First-principles data

* CsCaInBr6 [P312, trigonal]: PET-OMat-S (machine-learned potential) single-crystal elastic constant C44 4.22 GPa, Poisson's ratio (Voigt–Reuss–Hill average) 0.325, isotropic aggregate VP 2.160 km/s, transverse sound velocity vt of the polycrystalline aggregate 1.100 km/s, Debye temperature from elastic constants 105.1 K
* MgNi2Ga (110) surface [P4/mmm, tetragonal], t_film = 8.3 Å: MS-PBEl (remark: doubtful) mean density of states in a window of roughly ±0.2 eV centred on EF 0.481 states/eV per atom
* BaPdNiZn [R3m]: SevenNet-0 (machine-learned potential) compression modulus 50 GPa
* CaMg2S3 (10-10) surface [P-3m1, trigonal], t_film = 9.8 Å: HSE06 VBM depth below vacuum 4.88 eV